Simulation summary

At the HSE06 level, Li2HgHfF8 (space group I-4) shows a calculated energy gap of 6.07 eV.
At the r²SCAN shifted to the HSE06 gap + SOC level, TlSrYCl6 (space group P-31c) shows an ordinary index no at 589 nm (E ⊥ c) of 1.78 and a refractive index at 589 nm for light polarized along c of 1.76.
At the r²SCAN+rVV10 level, ordered GeI0.5Br1.5 (space group C2/m) shows an effective mass of electrons along the crystallographic b axis of 0.29 m0, a c-axis electron effective mass of 0.34 m0 and a conduction-band effective mass along the bc-plane normal of 2.4 m0.
At the r2SCAN level, La3Mg5 (space group Cmmm) shows an elastic constant C11 of 43.2 GPa, an elastic constant C12 of 31.3 GPa, an elastic constant C13 of 29.0 GPa, an elastic constant C22 of 65.5 GPa, an elastic constant C23 of 5.4 GPa and an elastic constant C33 of 67.8 GPa.
According to r2SCAN, Ca3Pd3Ga8 (space group Immm) has a lightness (L*) of 81, an a* coordinate in CIELAB color space of -1, a b* of 3 and a chroma in the CIE L*a*b* colour space of 3.
According to r2SCAN, La4CoPt (space group C2/c) has an electron occupation of the 5d subshell per platinum atom of 8.9 and an occupied Pt 5d band center relative to the Fermi level of -3.60 eV.
According to r²SCAN+U+rVV10, Cs2MnGeBr6 (space group Fm-3m) has a mean Bader basin volume V_Bader of Cs of 37.9 Å³, a mean Bader basin volume V_Bader of Mn of 12.1 Å³, a mean Bader basin volume V_Bader of Ge of 16.9 Å³ and a mean Bader basin volume V_Bader of Br of 36.2 Å³.
According to HSE06, C14H10MnN6O4 (space group Cc) has a calculated energy gap of 3.60 eV.
According to r²SCAN+rVV10, TlReO2F4 (space group P-421m) has an electron band mass of 14.00 m0.
According to r2SCAN, UNTe (space group P4/nmm) has a modulus of the U atomic spin moment with SO coupling of 0.96 μB, a modulus of the Te atomic spin moment with SO coupling of 0.17 μB and a net spin moment μS from a spin-orbit calculation of 0.89 μB per formula unit.
At the r2SCAN level, η-carbide Mo6Co6C shows a principal EFG component Vzz at the Mo site of 5.71 ×10²¹ V/m², an EFG asymmetry (Mo) of 0.21, an abs(CQ) for Mo of 3.04 MHz, a frequency of the uppermost Mo NQR line of 0.904 MHz and a principal EFG component Vzz at the C site of 0.00 ×10²¹ V/m².
At the r2SCAN level, Fe3Pt4Cu2 (space group C2/m) shows a modulus of rigidity of 74.3 GPa, an elastic modulus of 199 GPa, a Poisson's ratio ν of 0.34, a volumetric mass density of 14.6 g cm⁻³, a B of 206 GPa and a universal anisotropy index A^U of 1.2.
At the r2SCAN level, Y4Sc3Rh2 (space group C2/m) shows a saturation magnetization of 0.019 T and a degree of spin polarisation at the Fermi energy of -11 %.
According to r²SCAN+rVV10, CuScTe2 (space group P2/m) has an electron occupation of the 5p subshell per tellurium atom of 4.7 and an occupied Te 5p band center relative to the Fermi level of -3.42 eV.
According to r2SCAN, Sr2Cu2ZrS5 (space group C2/m) has an electron effective mass mn* (density of states) of 0.74 m0, a conduction-band effective DOS at 300 K of 1.6e+19 per cm³, an energy difference between the first and second conduction bands of 1.34 eV, a valence-band hole effective mass of 0.84 m0, a mdh* of 0.94 m0 and an effective DOS Nv (T = 300 K) of 2.3e+19 per cm³.
According to r²SCAN+rVV10 shifted to the HSE06 gap, In2AlSb3 (space group I-4m2) has an ordinary index no at 589 nm (E ⊥ c) of 4.74 and a refractive index at 589 nm for light polarized along c of 4.70.
According to r2SCAN, MgIrBi (space group F-43m) has a partial DOS of Ir 5d states at EF per eV and Ir atom of 0.85, a partial DOS of Bi 6s states at EF per eV and Bi atom of 0.11 and a partial DOS of Bi 6p states at EF per eV and Bi atom of 0.63.
At the r²SCAN+rVV10 level, BaLaCuTeSeS (space group Pnma) shows a ΔHf of -1.75 eV atom⁻¹.
At the r2SCAN level, Li3Pu2TiS6 (space group C2/m) shows a S 3p-band center vs. VBM (occupied states) of -3.37 eV.
According to r2SCAN, BaLa3Ru (space group Pmmm) has a ΔHf of -0.16 eV atom⁻¹.
At the r2SCAN level, LaAuGe (space group P-6m2) shows a plasma energy of 2.93 eV, an rms Fermi velocity ⟨v_F²⟩^(1/2) of 3.45 ×10⁵ m/s, a figure of merit ρ0λ of 25.0 ×10⁻¹⁶ Ω m², an ωp,min of 2.58 eV, a highest plasma frequency ωp in any direction of 3.10 eV and a figure of merit ρλ along the optimal transport axis of 20.4 ×10⁻¹⁶ Ω m².
According to HSE06, In3AsTe3 (space group Cm) has a calculated energy gap of 0.45 eV.
At the r²SCAN+U level, Ba3Ho2Cu2PtO10 (space group C2/m) shows an electron occupation of the 5d subshell per platinum atom of 7.7, a Pt 5d-band center vs. VBM (occupied states) of -3.70 eV, an electron occupation of the 2p subshell per oxygen atom of 5.1 and an O 2p-band center vs. VBM (occupied states) of -2.49 eV.
According to r2SCAN, Ba2Au3Ga6 (space group P-62m) has a mean Bader basin volume V_Bader of Ba of 25.7 Å³, a mean Bader basin volume V_Bader of Au of 27.7 Å³ and a mean Bader basin volume V_Bader of Ga of 19.7 Å³.